Within HSE06//r2SCAN+rVV10, the reaction 1/2 Cl2(g) → Cl(surface) on initially clean InP(110) after adsorption of 1.4 Cl atoms per nm² (1.47 nm² cell) (remark: r2SCAN+rVV10 missed its lab check on metals) is found to have an average reaction energy from zero to this coverage of -1.49 eV.
The reaction HBr(g) → HBr(surface, split or whole) on initially bare α-Al2O3(0001), after adsorbing 2.9 HBr per nm² (1.37 nm² cell) was studied in RPBE//r2SCAN+rVV10 (remark: not checked against measurements), where its average reaction energy from zero to this coverage equals -1.71 eV and its average reaction energy from 0.7 per nm² to this coverage equals -1.68 eV.